IrB (P63/mmc) was studied in r²SCAN, where its magnetic moment equals 0.0 μB/atom.
Within r²SCAN, Li3In4Ge4 (P-43m, #215) is found to have a magnetic moment of 0.0 μB/atom.